Calculated properties

Crystal & Space group & System & Method & Remark & Result \\
\hline
bixbyite In2O3 & Ia-3 & interstitial O next to interstitial O, charge 0, atom: O with 1 O at 1.49 Å and 3 In at 2.13 to 2.22 Å, bonded to the defect's own O & PBEsol ΔSCF on r2SCAN geometries & such values missed their lab check & O 1s core-level shift relative to the perfect crystal 2.07 eV \\
a-Al$_2$O$_3$ between two W(110) contacts (6.2 extra O/nm²) & - & model's 5 W atoms bonded to seven W and two O in the electrode in a stack & PBEsol on r2SCAN geometries & atoms' shifts narrowly missed their lab check; one small model of the interface; the stack has a lower, rebuilt form & mean W 4f binding energy minus its electrode-interior mean in the initial-state picture 0.35 eV; minimum initial-state ΔE$_B$(W 4f) relative to the mean E$_B$ inside the electrode 0.27 eV; maximum initial-state W 4f core-level shift relative to the mean line inside the electrode 0.41 eV \\
t-phase HfO$_2$ (space group P42/nmc) with 3.12 cation% Ce & - & stress-free, one quasi-random Hf31CeO64 cell & DFT-r2SCAN & - & pseudocubic short-axis length 5.070 Å; length of the middle pseudocubic axis 5.070 Å; largest pseudocubic lattice parameter 5.210 Å \\
diamond cubic silicon & - & S$_{Si}$-V$_{Si}$ associate, charge -1, spin 1/2, about Cs symmetry, nucleus: Si with 4 Si at 2.37 to 2.43 Å, 2.43 Å from the atom with the most spin, mean of 2 alike & r2SCAN on HSE06 geometries & sensitive to the k-mesh & local spin population from Voronoi analysis 0.063 electrons \\
3C-silicon carbide & - & point defect Cd$_{C}$ & G0W0 from r2SCAN + r2SCAN relaxation energies & a lower state may be missing; an unsure finite-size correction; a doubtful quasiparticle; not converged with the cell's size; not checked against measurements & (3+/2+) CTL above the VBM 1.18 eV \\
amorphous In-Ga-Zn oxide (In:Ga:Zn = 4:1:1) & - & O atom (bonded to 2 In and 1 Ga; 3.38 Å from the defect) at interstitial H (charge -1; as a hydroxyl; nearest metals Zn at 2.2 Å, In at 2.4 Å, In at 2.6 Å, Ga at 2.7 Å and Zn at 3.2 Å) & DFT-r2SCAN & such values missed their lab check; a learned potential made the glass; the structure isn't a minimum in HSE06; metals trap two of the electrons, and in HSE06 such forms are almost never as stable as charge +1; includes a lasting rearrangement of the glass & ¹⁷O QCC (C_Q) 5.00 MHz; asymmetry parameter of the nuclear quadrupole interaction 0.32 \\
Mo on Nb's site in amorphous Ni60Nb40 & - & mean over sites & RPBE on r2SCAN geometries & the same calculation in r2SCAN missed its lab check; a learned potential made the glass; some hops differ from the host atom's; only 2 sites gave a value; sites were chosen for an easy hop of the host's atom & difference in vacancy-mediated diffusion activation energy from Nb self-diffusion, taken as barrier difference less vacancy binding energy 0.49 eV \\
the gas-phase dissociative electron attachment e⁻ + ReMe4 → ReMe3⁻ + CH3 & - & - & CCSD(T)//ωB97X-D3(BJ) & not checked against measurements & reaction threshold energy from thermochemistry at 0 K 1.93 eV \\
La–La pair (neutral atoms, isolated) & - & lowest electronic state found, relative to the separate atoms & scalar-relativistic MP2 & not checked against measurements; less sure, as one determinant describes the pair poorly & interaction energy at a separation of 1.3 Å 116.9 eV \\
In-Ga-O in the amorphous phase (In:Ga at. ratio 3:1) & - & O atom (bonded to 4 In; 3.26 Å from the defect) at interstitial H (charge +1; as a hydroxyl; nearest metals In at 2.6 Å, In at 2.6 Å, Ga at 2.8 Å, In at 2.8 Å and In at 3.2 Å) & LAK on r2SCAN geometries & such values missed their lab check; a learned potential made the glass; includes a lasting rearrangement of the glass & ¹⁷O QCC (C_Q) 2.02 MHz \\
reaction Mo(EtCp)2* + O* → Mo(cyclo[C(CH2CH2)CHCHCHCH])(EtCp)* + OH* on Mo(110) & - & - & harmonic transition-state theory on rev-vdW-DF2 & this method missed its lab check on barriers & log₁₀(k$_1$/s⁻¹), forward step, per site with θ = 1 for each adsorbed reactant, T = 200 °C -2.8; log₁₀(k$_1$/s⁻¹), forward step, per site with θ = 1 for each adsorbed reactant, T = 300 °C -0.2; log₁₀(k$_1$/s⁻¹), forward step, per site with θ = 1 for each adsorbed reactant, T = 400 °C 1.7; log10 of the reverse reaction rate per site in s⁻¹ at unit coverages and 300 °C 5.9 \\
Ir & Fm-3m & free-standing 0.67 nm thick (111) film, 3 atomic layers, with 7.8 N atoms/nm² adsorbed in an ordered layer on the top face & RPBE on rescaled r2SCAN geometries & not checked against measurements & adsorption energy per N atom relative to ½ N$_2$ (negative = bound, no ZPE) 0.49 eV \\